Calculated properties

Compound & Case & Method & N↑ − N↓ summed over all Al atoms [electrons] & N↑ − N↓ summed over all N atoms [electrons] & N↑ − N↓ summed over all Ru atoms [electrons] \\
\hline
wurtzite aluminium nitride & Ru incorporated on the Al sublattice (RuAl), q = +2, S = 1/2, approximate Cs symmetry & HSE06 hybrid DFT & 0.06 & 0.26 & 0.69 \\